| compound | case | method | remark | bond cleavage energy at 0 K [eV] |
|---|---|---|---|---|
| gas-phase dissociation SnMe2I2 → SnMeI2 + CH3 | - | B2GP-PLYP-D3(BJ)//ωB97X-D3(BJ) | not checked against measurements | 2.71 |
| the gas-phase dissociation NbF2Cl → NbF2 + Cl | - | r2SCAN-D4//ωB97X-D3(BJ) | not checked against measurements | 4.44 |
| BHBr$_{2}$ → BBr$_{2}$ + H (gas phase) | - | CCSD(T)//ωB97X-D3(BJ) | not checked against measurements | 4.39 |
| RhOF → RhO + F (gas phase) | - | PBE0-D3(BJ)//ωB97X-D3(BJ) | not checked against measurements | 4.00 |
| SiBr$_{3}$ → SiBr$_{2}$ + Br (gas phase) | - | r2SCAN-D4//ωB97X-D3(BJ) | not checked against measurements | 2.49 |
| the gas-phase dissociation PdOCl → PdO + Cl | - | CCSD(T)//ωB97X-D3(BJ) | not checked against measurements | 3.12 |
| bond scission in a free Sb(OH) molecule yielding Sb and OH | - | r2SCAN-D4//ωB97X-D3(BJ) | not checked against measurements | 3.04 |
| gas-phase dissociation SnH2(OMe) → SnH(OMe) + H | - | PBE0-D3(BJ)//ωB97X-D3(BJ) | not checked against measurements | 1.48 |
| SnH$_{2}$Cl$_{2}$ → SnHCl$_{2}$ + H (gas phase) | - | r2SCAN-D4//ωB97X-D3(BJ) | not checked against measurements | 2.88 |
| vapor-phase PtCl(CO) splitting into neutral PtCl and CO fragments | - | CCSD(T)//ωB97X-D3(BJ) | not checked against measurements | 2.58 |
| the gas-phase dissociation V(SiH3)Cl3 → V(SiH3)Cl2 + Cl | - | PBE0-D3(BJ)//ωB97X-D3(BJ) | not checked against measurements | 3.42 |
| gas-phase dissociation InH(OMe)2 → InH(OMe) + OCH3 | - | r2SCAN-D4//ωB97X-D3(BJ) | not checked against measurements | 2.85 |
| gas-phase dissociation InH2(SiMe3) → InH2 + SiMe3 | - | ωB97M-V//ωB97X-D3(BJ) | not checked against measurements | 2.73 |
| gas-phase dissociation MoCl(OEt) → MoCl + OEt | - | CCSD(T)//ωB97X-D3(BJ) | not checked against measurements; a structure keeps a stray imaginary mode | 3.69 |
| the gas-phase dissociation Ni(CO)3(NCMe) → Ni(CO)3 + MeCN | NCMe: acetonitrile | r2SCAN-D4//ωB97X-D3(BJ) | not checked against measurements | 0.82 |
| TeF$_{5}$ → TeF$_{4}$ + F (gas phase) | - | B2GP-PLYP-D3(BJ)//ωB97X-D3(BJ) | not checked against measurements | 1.62 |
| gas-phase dissociation MoF5(NHMe) → MoF4(NHMe) + F | - | r2SCAN-D4//ωB97X-D3(BJ) | not checked against measurements | 3.72 |
| IrH$_{2}$F → IrHF + H (gas phase) | - | PBE0-D3(BJ)//ωB97X-D3(BJ) | not checked against measurements; a ground state's spin is unsure | 3.08 |
| gas-phase dissociation SiMe2(NHSiMe3) → SiMe(NHSiMe3) + CH3 | - | r2SCAN-D4//ωB97X-D3(BJ) | not checked against measurements | 2.23 |
| gas-phase dissociation AlH2(OiPr) → AlH(OiPr) + H | - | PBE0-D3(BJ)//ωB97X-D3(BJ) | not checked against measurements | 3.37 |
| gas-phase IrOCl2 fragmenting into IrCl2 and atomic oxygen | - | PBE0-D3(BJ)//ωB97X-D3(BJ) | not checked against measurements | 4.23 |
| the gas-phase dissociation Ru(CO)2(CNMe) → Ru(CO)(CNMe) + CO | CNMe: methyl isocyanide | CCSD(T)//ωB97X-D3(BJ) | not checked against measurements; a ground state's spin is unsure | 1.81 |
| SnCl$_{3}$Br → SnCl$_{3}$ + Br (gas phase) | - | B2GP-PLYP-D3(BJ)//ωB97X-D3(BJ) | not checked against measurements | 3.00 |
| gas-phase dissociation Ru(allyl)Br → Ru(allyl) + Br | - | r2SCAN-D4//ωB97X-D3(BJ) | not checked against measurements | 3.84 |
| gas-phase dissociation HfCpCl2 → HfCpCl + Cl | - | CCSD(T)//ωB97X-D3(BJ) | not checked against measurements; a ground state's spin is unsure | 5.21 |
| VO(OH)$_{3}$ → V(OH)$_{3}$ + O (gas phase) | - | B2GP-PLYP-D3(BJ)//ωB97X-D3(BJ) | not checked against measurements | 6.79 |
| gas-phase dissociation InH2(OMe) → InH(OMe) + H | - | PBE0-D3(BJ)//ωB97X-D3(BJ) | not checked against measurements | 2.81 |
| the gas-phase dissociation CH2FCl → CH2Cl + F | - | PBE0-D3(BJ)//ωB97X-D3(BJ) | not checked against measurements | 4.56 |
| the gas-phase dissociation MoF(NH2) → Mo(NH2) + F | - | CCSD(T)//ωB97X-D3(BJ) | not checked against measurements; a structure keeps a stray imaginary mode | 5.63 |
| the gas-phase dissociation Sn(NEtMe)2 → Sn(NEtMe) + NEtMe | - | PBE0-D3(BJ)//ωB97X-D3(BJ) | not checked against measurements | 2.42 |
| gas-phase dissociation GeMeCl → GeCl + CH3 | - | B2GP-PLYP-D3(BJ)//ωB97X-D3(BJ) | not checked against measurements | 2.67 |
| gas-phase dissociation MeSO3H → CH2SO2OH + H | parent molecule: methanesulfonic acid | r2SCAN-D4//ωB97X-D3(BJ) | not checked against measurements | 4.22 |